r2SCAN+SOC predicts that a gold-for-palladium substitution (Au_Pd) (site 1 of 4) in triclinic Pd7Pt3 (space group P-1) (1 out of 21) has a density of states within about 0.4 eV of the Fermi level of 1.457 states/eV per atom.

vdW-DF-cx predicts that trigonal Sn2Mg6O (space group P-3m1) has a density of states within about 0.4 eV of the Fermi level of 0.265 states/eV per atom.